Calculated properties

SevenNet-0 (machine-learned potential) run on MgGeO₃ [No. 148], R3̄ site ordering, fraction of unlike pairs = 62% finished: ΔEf = -2.0 eV per atom [measured: MgGeO3 (phase not stated): formation enthalpy -2.5046 eV/atom (298 K)]
SOGGA run on Hf3Ta2TiN6 [P3m1] finished: ΔEf = -1.7 eV per atom